SiSe (F-43m); MACE-MPA-0 (machine-learned potential) (remark: doubtful: it includes the strain energy of another functional's geometry); relative energy vs. the Cmc21 polymorph: 647.8 meV/atom